Simulation summary

| Crystal | Space group | System | Theory | Remark | Result |
|---|---|---|---|---|---|
| ordered Hf0.5Ti0.5Te2 | P2/m | yttrium incorporated on the hafnium sublattice, 1 in 4 | TASK | - | near-Fermi-level density of states (DOS, window half-width ≈ 0.4 eV) 0.201 states/eV per atom |
| MgTi5N6 | C2/m | (010) face, 13.4 Å film | HSE12s | - | workfunction 3.15 eV |
| MgTi3C | Pm-3m | - | HSE12 | - | near-Fermi-level density of states (DOS, window half-width ≈ 0.4 eV) 0.371 states/eV per atom |
| TiCo2P2 | P-3m1 | (11-20) face, 3.6 Å film | DFT-LDA | doubtful: the result may owe much to the strain of another method's geometry | magnetic moment 0.44 μ_B/atom |
| HfAuIn | P-6m2 | Al substituting for In, 1 in 12 | DFT (r2SCAN) | doubtful | near-Fermi-level density of states (DOS, window half-width ≈ 0.4 eV) 0.446 states/eV per atom |
| TaMoTe4 | - | I substituting for Te (site 2 of 4) in a sheet, 1 in 24 | HSEsol | - | near-Fermi-level density of states (DOS, window half-width ≈ 0.4 eV) 0.290 states/eV per atom |
| SrB2PtO6 | R-3 | aluminum incorporated on the boron sublattice, 1 in 8 | DFT (r2SCAN) | - | a 4.878 Å; cell parameter along the c axis 16.97 Å; mean dopant–neighbour distance over the 3 closest atoms 1.770 Å; ΔV/V (per-atom volumes) 1.106 % |
| Co2NiAg | P4mm | (110) face, 3.7 Å film | DFT (r2SCAN) | - | workfunction 4.58 eV |